## CrTi2 (space group Cmcm)
r2SCAN results
electrons per atom (filled shells, Ti 3d): 2.9
band centre from the Fermi level (filled shells, Ti 3d): -1.43 eV
electrons per atom (filled shells, Cr 3d): 4.9
band centre from the Fermi level (filled shells, Cr 3d): -2.47 eV

## Sc2Fe3Si5 (space group P4/mnc)
r2SCAN results
electrons per atom (filled shells, Sc 3d): 2.1
band centre from the Fermi level (filled shells, Sc 3d): -2.58 eV
electrons per atom (filled shells, Fe 3d): 7.1
band centre from the Fermi level (filled shells, Fe 3d): -1.93 eV
electrons per atom (filled shells, Si 3p): 2.9
band centre from the Fermi level (filled shells, Si 3p): -4.25 eV

## InSc2P (space group R-3m)
r2SCAN results
electrons per atom (filled shells, Sc 3d): 1.8
band centre from the Fermi level (filled shells, Sc 3d): -2.14 eV
electrons per atom (filled shells, In 5s): 1.4
band centre from the Fermi level (filled shells, In 5s): -5.14 eV
electrons per atom (filled shells, In 5p): 2.3
band centre from the Fermi level (filled shells, In 5p): -1.75 eV

## Sr3InGe3 (space group C2/m)
r2SCAN results
electrons per atom (filled shells, In 5s): 1.2
band centre from the Fermi level (filled shells, In 5s): -6.07 eV
electrons per atom (filled shells, In 5p): 2.2
band centre from the Fermi level (filled shells, In 5p): -3.57 eV
electrons per atom (filled shells, Ge 4s): 1.6
band centre from the Fermi level (filled shells, Ge 4s): -8.30 eV

## ZnIr4La2As3 (space group P-4m2)
r2SCAN results
electrons per atom (filled shells, La 5d): 2.3
band centre from the Fermi level (filled shells, La 5d): -3.17 eV
electrons per atom (filled shells, La 4f): 0.2
band centre from the Fermi level (filled shells, La 4f): -2.12 eV
electrons per atom (filled shells, Ir 5d): 8.0
band centre from the Fermi level (filled shells, Ir 5d): -3.20 eV

## La4Sr3Te8 (space group C2/m)
r2SCAN+rVV10 results
electrons per atom (filled shells, La 5d): 2.0
electrons per atom (filled shells, La 4f): 0.2
band centre from the Fermi level (filled shells, La 4f): -2.65 eV
electrons per atom (filled shells, Te 5s): 1.7
band centre from the Fermi level (filled shells, Te 5s): -11.74 eV
electrons per atom (filled shells, Te 5p): 4.8

## Sc2GeO5 (space group C2/c)
r2SCAN results
electrons per atom (filled shells, Sc 3d): 1.1
band centre from the valence band top (filled shells, Sc 3d): -2.18 eV
electrons per atom (filled shells, Ge 4s): 0.5
band centre from the valence band top (filled shells, Ge 4s): -6.51 eV
electrons per atom (filled shells, Ge 4p): 1.0
band centre from the valence band top (filled shells, Ge 4p): -3.70 eV

## BiIn2Pt8 (space group P4/mmm)
r2SCAN results
electrons per atom (filled shells, Bi 6s): 1.7
band centre from the Fermi level (filled shells, Bi 6s): -11.72 eV
electrons per atom (filled shells, Bi 6p): 3.2
band centre from the Fermi level (filled shells, Bi 6p): -4.11 eV